DFT (r2SCAN) gives CrNb3Sb8 in Pm, #6 a total magnetic moment per atom of 0.0 μ_B/atom.
DFT (r2SCAN) gives CoYC in Cmcm, #63 a bulk modulus K of 118 GPa.
r²SCAN+rVV10 predicts that InScBa3N4 in P2_1/m, #11 has a total magnetic moment per atom of 0.0 μ_B/atom.
hybrid DFT (HSE06) gives CuCd4O4H3Cl4 in P3m1, #156 a calculated bandgap energy of 1.9 eV.